Computed values

alpha-Ga2O3 in No. 167, Ar_i defect by r2SCAN -> distance from the Ar atom to its nearest neighbour, Ga (charge +3) 2.24 Å, distance from the Ar atom to its nearest neighbour, Ga (charge +2) 2.23 Å, distance from the Ar atom to its nearest neighbour, O (charge 0) 2.28 Å